Computed values

| formula | symmetry | case | method | remark | result |
|---|---|---|---|---|---|
| Ca2(O2)F2 | C2/m | - | HSE06 | - | theoretical least direct gap 6.32 eV |
| CsCu$_3$O$_2$ (0001) | P$\bar{3}$m1, #164 | - | r²SCAN | - | surface energy 0.29 J/m² |
| Bi$_2$MnO$_6$Ti (10$\bar{1}$4) | R3, #146 | - | r²SCAN | - | surface energy 0.88 J/m² |
| Au$_3$Sb$_4$Sc$_3$ | I$\bar{4}$3d, #220 | temperature: 300, bands: hse06, carriers: holes, doping: 19 | AMSET without the carriers' screening of phonons (r2SCAN's bands fitted to HSE06's, with spin-orbit coupling) | - | Seebeck coefficient with 10¹⁹ holes per cm³ at 300 K by AMSET 496 μV/K; peak power factor with holes at 300 K by AMSET 87.3 μW/(cm K²); peak power factor with holes at 300 K by AMSET along the best axis 87.3 μW/(cm K²); ratio of the best axis's peak power factor with holes at 300 K by AMSET to the worst axis's at that doping 1.0; peak figure of merit with holes at 300 K for an assumed lattice 1.28 |
| Be$_6$Co | R$\bar{3}$, #148 | - | r²SCAN | - | volume 8.2 Å³ per atom |
| CoCs$_2$O$_3$ | Cmcm, #63 | - | r2SCAN+U | - | formation energy -1.38 eV per atom |
| MgTiRuS4 | Imma | - | r²SCAN | - | formation energy -1.16 eV per atom |
| KNi2CoO6 | P1 | - | r2SCAN+U | - | largest atomic moment 0.99 μB; magnetisation 0.00 T; lead of parallel spins over the best other order -16 meV per magnetic atom |
| ordered CdIn$_{1.5}$Ga$_{0.5}$GeN$_4$ | P1, #1 | - | r²SCAN | - | density 6.76 g/cm³; energy above competing phases 11 meV/atom; cohesive energy 3.80 eV/atom |
| ZrOsSb | F-43m | - | r²SCAN | - | formation energy -0.47 eV per atom |
| Ga15P5Se11 | Cm | - | r2SCAN+rVV10 | - | energy above competing phases 30 meV/atom |
| cuprite (Cu$_2$O) | - | carriers: electrons | a model fitted to full electron-phonon transport (PBEsol, on bands fitted to HSE06's) | - | peak power factor with electrons 33 μW/(cm K²) |
| ReTeS | F-43m | temperature: 300 | GGA-PBEsol | - | lattice thermal conductivity in its best direction at 300 K by the Boltzmann equation in PBEsol 11.36 W/(m K); mean lattice thermal conductivity with one isotope of each element at 300 K by the Boltzmann equation in PBEsol 11.60 W/(m K); share of the heat-carrying phonons' scattering that is by four-phonon collisions at 300 K by the Boltzmann equation in PBEsol 2.0 %; free path beyond which half of the heat is carried at 300 K by the Boltzmann equation in PBEsol 104.5 nm; lattice thermal conductivity along a at 300 K by the Boltzmann equation in PBEsol 11.36 W/(m K); lattice thermal conductivity along b at 300 K by the Boltzmann equation in PBEsol 11.36 W/(m K) |
| Fe$_3$Pt$_2$Rh$_3$ | P4/mmm, #123 | - | r²SCAN | the magnetic order is undecided | net magnetic moment 0.00 μB per atom |
| ScMgB4 | P6/mmm | spin-orbit: if heavy | r²SCAN | - | phonon-limited resistivity at 300 K along the best direction in r2SCAN, with any correction for spin-orbit coupling 9.93 μΩ cm; ratio of the highest to the lowest resistivity by direction in r2SCAN, with any correction for spin-orbit coupling 3.45; phonon-limited resistivity at 77 K by Ziman's formula in r2SCAN, with any correction for spin-orbit coupling 0.31 μΩ cm; rise of the phonon-limited resistivity with temperature at 300 K 0.574 % per K; Drude lifetime of the electrons at 300 K in r2SCAN, with any correction for spin-orbit coupling 17.7 fs; plasma energy in r2SCAN, with any correction for spin-orbit coupling 4.61 eV |
| Li16Cu32GaGe3Si12 | Fmmm | - | r²SCAN | - | formation energy -0.20 eV per atom |